DFT results

Within MACE-MPA-0 (machine-learned potential), Pt8Re (space group No. 139) is found to have a ΔHf of -0.07 eV per atom.